PtCu intermetallic (P4mm) by PET-OMAD-S (machine-learned potential) → volume 13.2 Å³/atom